Computed values

CdScO(AsO4) [C2/c] by r2SCAN meta-GGA -> average Bader charge of Cd 1.38 e, average Bader charge of Sc 2.15 e, average Bader charge of As 2.83 e, average Bader charge of O -1.27 e
LaMg6In2 [P4/mmm] by r2SCAN meta-GGA -> average Bader charge of La 1.41 e, average Bader charge of Mg 0.52 e, average Bader charge of In -2.28 e
EuMo6S8 [R-3] by r2SCAN meta-GGA -> average Bader charge of Eu 1.68 e, average Bader charge of Mo 1.01 e, average Bader charge of S -0.97 e
Ba₇SnB₆O₁₈ [R3̄] by r2SCAN meta-GGA -> average Bader charge of Ba 1.63 e, average Bader charge of Sn 2.61 e, average Bader charge of B 2.39 e, average Bader charge of O -1.58 e
SrScPd2 [P4/mmm] by r2SCAN meta-GGA -> average Bader charge of Sr 1.25 e, average Bader charge of Sc 1.61 e, average Bader charge of Pd -1.43 e
Bi₂Pb₂RbCs [Imm2] by r2SCAN+rVV10 -> average Bader charge of Cs 0.68 e, average Bader charge of Rb 0.74 e, average Bader charge of Pb -0.21 e, average Bader charge of Bi -0.51 e
Ga₂Ni₃Hf [P6₃/mmc] by r2SCAN meta-GGA -> average Bader charge of Hf 1.73 e, average Bader charge of Ni -0.66 e, average Bader charge of Ga 0.12 e
Ba3P2 [I-42d] by r2SCAN+rVV10 -> average Bader charge of Ba 1.25 e, average Bader charge of P -1.88 e
MgAs₂F₁₂ [P1̄] by r2SCAN+rVV10 -> average Bader charge of Mg 1.81 e, average Bader charge of As 3.27 e, average Bader charge of F -0.70 e
C24H38N6O4P2PdS4 [P-1] by r2SCAN+rVV10 -> average Bader charge of S -0.45 e
Ga₂In₂Au₃ [C2/m] by r2SCAN meta-GGA -> average Bader charge of Au -0.84 e, average Bader charge of In 0.71 e, average Bader charge of Ga 0.54 e
Ga₃ZnSr₂Ge₄ [P4̄m2] by r2SCAN meta-GGA -> average Bader charge of Sr 1.42 e, average Bader charge of Zn 0.06 e, average Bader charge of Ga 0.01 e, average Bader charge of Ge -0.73 e
Cu2ZnSnSe2S2 [Fmm2] by r2SCAN meta-GGA -> average Bader charge of Cu 0.48 e, average Bader charge of Zn 0.88 e, average Bader charge of Sn 1.37 e, average Bader charge of Se -0.72 e, average Bader charge of S -0.88 e
AgPd3F9 [C2/c] by r2SCAN meta-GGA -> average Bader charge of Ag 0.90 e, average Bader charge of Pd 1.45 e, average Bader charge of F -0.58 e
RhSc₆Sb₂ [P6̄2m] by r2SCAN meta-GGA -> average Bader charge of Sc 1.33 e, average Bader charge of Rh -3.52 e, average Bader charge of Sb -2.23 e
AlZn₃Hf₂ [Fmmm] by r2SCAN meta-GGA -> average Bader charge of Hf 1.26 e, average Bader charge of Zn -0.93 e, average Bader charge of Al 0.28 e
USrBr₆ [C2/c] by r2SCAN+rVV10 -> average Bader charge of Sr 1.59 e, average Bader charge of U 2.23 e, average Bader charge of Br -0.64 e
SnLa₄PTe₂ [P2/m] by r2SCAN+rVV10 -> average Bader charge of La 1.57 e, average Bader charge of Sn -1.77 e, average Bader charge of P -1.84 e, average Bader charge of Te -1.34 e
SnAl₂Ga₂ [P4/mbm] by r2SCAN meta-GGA -> average Bader charge of Ga -0.70 e, average Bader charge of Al 0.65 e, average Bader charge of Sn 0.09 e
TiMoIr6 [P-6m2] by r2SCAN meta-GGA -> average Bader charge of Ti 1.63 e, average Bader charge of Mo 1.21 e, average Bader charge of Ir -0.47 e
NbSiP [I4/mmm] by r2SCAN meta-GGA -> average Bader charge of Nb 1.20 e, average Bader charge of Si -0.38 e, average Bader charge of P -0.82 e
TiHf₂B₂ [Immm] by r2SCAN meta-GGA -> average Bader charge of Hf 1.25 e, average Bader charge of Ti 0.86 e, average Bader charge of B -1.68 e
ZrMnAl [Amm2] by r2SCAN meta-GGA -> average Bader charge of Zr 1.11 e, average Bader charge of Mn -0.77 e, average Bader charge of Al -0.33 e
SrAgAu2Al2 [P-3m1] by r2SCAN meta-GGA -> average Bader charge of Sr 1.45 e, average Bader charge of Ag -0.33 e, average Bader charge of Au -2.11 e, average Bader charge of Al 1.55 e